DFT results

With RPBE, we obtain for Nb diffusion along the Σ3 (112)[1-10] symmetric tilt grain boundary in bcc Mo (remark: the same calculation in r2SCAN missed its lab check) an E_seg relative to the most stable bulk Mo site (negative = bound) of 0.04 eV.